Compound & Symmetry & System & Method & Result \\
\hline
Ag$_{4}$NiF$_{7}$ & F-43m & - & PBE+U & lattice constant a 9.575 Å \\
PdCoSi$_{4}$ & P4/mmm & +0.75% biaxial strain parallel to (001) & DFT-PBEsol & lattice constant a 3.814 Å; lattice constant c 5.788 Å; density 5.476 g/cm³; mean distance to the nearest neighbour 2.342 Å; shortest distance from Co to its first shell of neighbours 2.315 Å; longest distance from Co to its first shell of neighbours 2.315 Å \\
BaSrTi2O6 & P4/mmm & -1.5% biaxial strain in the (001) plane & DFT (LDA) & lattice constant a 5.446 Å; lattice constant c 3.942 Å; density 5.917 g/cm³; mean distance to the nearest neighbour 2.094 Å; shortest distance from Sr to its first shell of neighbours 2.723 Å; longest distance from Sr to its first shell of neighbours 2.733 Å \\
Au$_{3}$InSb & P2/m & +1.5% strain applied along the [001] axis & DFT-PBEsol & lattice constant a 5.860 Å; lattice constant b 4.756 Å; lattice constant c 7.767 Å; density 12.70 g/cm³; mean distance to the nearest neighbour 2.771 Å; shortest distance from In to its first shell of neighbours 2.728 Å \\